Calculated properties

Crystal & Symmetry & Method & Bader partial charge averaged over Sr sites [e] & Bader partial charge averaged over Mg sites [e] & Bader partial charge averaged over Zn sites [e] \\
\hline
Sr4Mg3Zn2 & C2/m & r²SCAN & 1.12 & 0.02 & -2.27 \\